crystal & space group & system & theory & remark & ionization energy [eV] \\
\hline
Na2Hg3Ge2 & R-3m & (11-20) surface & r²SCAN & - & 4.0 \\
LiGaS₂ (110) & I-42d & - & r²SCAN & - & 6.6 \\
Cu4I3Br & I-42m & (102) surface & r²SCAN & - & 4.9 \\
PbFCl-type PrOCl & P4/nmm & (001) surface & r2SCAN+rVV10 & 4f levels left out & 7.4 \\
CaZn₃Fe₈O₁₆ (001) & I-42d & - & r2SCAN+U & - & 5.5 \\
NaBaAs (10-10) & P6₃/mmc & - & r²SCAN & - & 2.1 \\
ilmenite-type TiSnO₃ (0001) & - & - & r²SCAN & - & 5.1 \\
GeMoO₄ (10-1) & P2/c & - & r²SCAN & - & 6.0 \\
Cd2TaN3 & Cmc21 & (100) surface & r²SCAN & - & 5.2 \\
Ga₂O₃ (001) & Immm & - & r²SCAN & - & 7.6 \\
KMgSb (001) & P4/nmm & - & r²SCAN & - & 2.4 \\
MgReO₃ (001) & P-1 & - & r²SCAN & - & 3.1 \\
InSnTe (0001) & R-3m & - & r2SCAN+rVV10 & - & 4.9 \\
La2FeTiPN3 & P4/nmm & (001) surface & r²SCAN & - & 3.0 \\
AlAsO₄ (01-12) & P3₁21 & - & r²SCAN & - & 8.2 \\
Mn₂SiO₄ (110) & I-42d & - & r2SCAN+U & - & 6.3 \\